Calculated properties

* C₆Si₄TaTi [P3m1]: PBEsol electronic DOS in a window of about ±0.4 eV centered on the Fermi energy 0.178 states/eV per atom
* Al₆CoNi₃Ru₂ [P3m1], neutral Al antisite on the Ru site (next to 8 Al, 3 Ni and 3 Ru), supercell of 48 atoms: LDA electronic DOS in a window of about ±0.4 eV centered on the Fermi energy 0.444 states/eV per atom
* Ge₃RhY₃ [P-1], neutral Ge vacancy defect (next to 1 Ge, 1 Rh and 7 Y), supercell of 28 atoms: PBEsol electronic DOS in a window of about ±0.4 eV centered on the Fermi energy 0.658 states/eV per atom
* AgAu₅Pd₂ [Pbam], neutral Pd vacancy defect, supercell of 32 atoms: LDA electronic DOS in a window of about ±0.4 eV centered on the Fermi energy 0.335 states/eV per atom